r2SCAN gives BaCuBiS$_{3}$ (P2$_{1}$/m, monoclinic) an electron effective mass of 0.44 electron masses.

r2SCAN-L predicts that Li$_{3}$PO$_{4}$ (I-42m, tetragonal) has an electron effective mass of 0.62 electron masses.

r2SCAN predicts that tetragonal AgGaS$_{2}$ (-1.6% biaxial strain parallel to (100)) has an electron effective mass of 0.18 electron masses.

PBEsol gives chalcopyrite AgAlS$_{2}$ an electron effective mass of 0.21 electron masses.

In the lab, unstrained ZnSe (F-43m) shows an electron mass of 0.137 m_e (bare mass, polaron effect removed, cyclotron resonance). GLLB-SC predicts that hexagonal ZnSe (under uniaxial strain of -1.5% in the [1-100] direction) has an electron effective mass of 0.12 electron masses.

optB88-vdW gives CCl4 (Cmc21) an electron effective mass of 1.60 electron masses.

PBEsol gives Li2HgGeS2Se2 (Fmm2) (+2% biaxial strain in the (001) plane, other dimensions held) an electron effective mass of 0.16 electron masses.

r2SCAN predicts that NaLiB$_{2}$C$_{2}$ (P-6m2, hexagonal) has an electron effective mass of 0.36 electron masses.

When unstrained SnO2 (P42/mnm) is measured, the electron mass is 0.3 m_e (density-of-states). optB88-vdW predicts that anatase-type SnO$_{2}$ (in the ZrO$_{2}$ lattice) has an electron effective mass of 0.16 electron masses.

r2SCAN+rVV10 predicts that MgZnPbCrO$_{6}$ (R3, rhombohedral) (remark: doubtful) has an electron effective mass of 2.19 electron masses.

MVS predicts that 2H-YCuO2 (P63/mmc) (+2.4% biaxial strain in the (10-10) plane, other dimensions held) has an electron effective mass of 0.72 electron masses.

PBEsol gives LuInOSe$_{2}$ (P4/nmm, tetragonal) an electron effective mass of 0.12 electron masses.